* La5Y3P8 in R-3m: r²SCAN+rVV10 states at the Fermi level per eV per atom of its element (La 5d) 0.030, states at the Fermi level per eV per atom of its element (La 4f) 0.012, states at the Fermi level per eV per atom of its element (Y 4d) 0.024, states at the Fermi level per eV per atom of its element (P 3p) 0.050
* hexagonal YAuS2 in P63/mmc: r²SCAN+rVV10 gap slope with pressure -62.7 meV/GPa, calculated gap slope with log volume 3.39 eV, calculated least direct gap slope with log volume 4.35 eV, hydrostatic bulk modulus 54.0 GPa